Simulation summary

HISS run on barium trisulfide (BaS3) [No. 41], (100) facet, film 13.7 angstroms in thickness finished: electron affinity = 2.56 eV
r2SCAN+D3(BJ)-ATM+SOC run on Ga2SSeTe [Cm], (010) surface, 9.7 Å film finished: electron affinity = 3.76 eV
N12-SX run on Mo2S3Te [No. 10], isolated sheet, thickness 1 layer (remark: doubtful) finished: electron affinity = 4.29 eV
HSE12 run on Rb2Te5(001) slab [No. 12], film 15.3 angstroms in thickness finished: electron affinity = 2.64 eV
DFT (LDA) run on Se4Te2Zr3, S_Te in a sheet, S doping level: 10% finished: electron affinity = 5.29 eV
DFT (r2SCAN) run on Se4Sn3(110) slab [No. 12], film 3.8 angstroms in thickness finished: electron affinity = 4.62 eV
TM run on lithium aluminum selenide (LiAlSe2) [No. 122], (110) facet, film 4.1 angstroms in thickness finished: electron affinity = 2.89 eV
DFT (LDA) run on MgZn4Se4Te [Imm2], (010) surface, 4.1 Å film finished: electron affinity = 3.49 eV
DFT (LDA) run on Ca4PbTe5(100) slab [No. 139], film 9.0 angstroms in thickness finished: electron affinity = 3.32 eV
DFT (r2SCAN) run on NbO4V(010) slab [No. 60], film 5.7 angstroms in thickness finished: electron affinity = 4.69 eV
DFT (LDA) run on BaGeAs2 [I-42d], (110) surface, 15.8 Å film finished: electron affinity = 3.39 eV
HISS+SOC run on YTaN2O [Pmc21], (010) surface, 12.2 Å film finished: electron affinity = 2.45 eV
HSE03 run on Ba3Zn2P4 [C2/m], (010) surface, 8.6 Å film finished: electron affinity = 2.37 eV
HISS run on SSeSn [No. 15], isolated sheet, 3 monolayers finished: electron affinity = 5.08 eV
vdW-DF2 run on Bi5S2SbTe7 [No. 8], isolated sheet, thickness 1 layer finished: electron affinity = 4.77 eV
hybrid DFT (HSE06) run on Cu2GeHgSTe3(010) slab [No. 8], film 4.2 angstroms in thickness finished: electron affinity = 4.28 eV
hybrid DFT (HSE06) run on magnesium boron nitride (Mg3BN3) [No. 123], (110) facet, film 10.9 angstroms in thickness finished: electron affinity = 2.74 eV
DFT (PBEsol) run on Cl6MnSnTl2(11-20) slab [No. 148], film 7.4 angstroms in thickness (remark: not the ground state) finished: electron affinity = 3.76 eV
DFT (r2SCAN) run on Hf2Se6Sn, Hf_Sn^0 in a sheet, 36-atom supercell finished: electron affinity = 5.55 eV
WC run on BBrMg2N2, slab model of the (010) surface, ~10 Å thick, outermost B replaced by P finished: electron affinity = 2.82 eV
SOGGA run on As3Cd2KMg2(11-20) slab [No. 166], film 11.0 angstroms in thickness finished: electron affinity = 3.68 eV
r2SCAN+rVV10 run on Pb2SrTe3(11-20) slab [No. 164], film 11.5 angstroms in thickness finished: electron affinity = 3.43 eV
DFT (LDA) run on Br3CsIn(10-10) slab [No. 148], film 7.0 angstroms in thickness finished: electron affinity = 3.75 eV
DFT (LDA) run on baddeleyite-type scandium oxyfluoride(010) slab, film 5.1 angstroms in thickness finished: electron affinity = 1.49 eV